Calculated properties

La2CdSiO6 (space group P4/mmm, tetragonal)
functional: optB88-vdW
calculated band gap: 0.0 eV

CdHg2Se3 (space group P3m1, trigonal)
functional: HSE06
calculated direct gap Eg,dir: 0.323 eV

CaPbS2 (space group P4/mmm, tetragonal)
functional: PBE
average electron effective mass: 0.16 m_e

Li4Pd2AgAl (space group R-3m, rhombohedral)
functional: MACE-MPA-0 (machine-learned potential)
remark: without LO-TO splitting
highest optical phonon frequency at Γ: 422 1/cm

Hf2ZrTiN4 (space group Cm), +1.5% biaxial strain in the (010) plane
functional: PBEsol
d_max from Hf to its first coordination shell: 2.300 Å
strain perpendicular to the (010) plane: -0.976 %

SnNbS2Se2 (space group P-6m2, hexagonal), under an applied pressure of 1.5 GPa
functional: WC
density of states within about 0.2 eV of the Fermi energy: 0.479 states/eV per atom

TaSbBr, sheet
functional: rVV10
calculated band gap: 0.0 eV

Mn3FeSi2O8 (space group P2_1, monoclinic)
functional: PBE+U
E_f: -2.5 eV/atom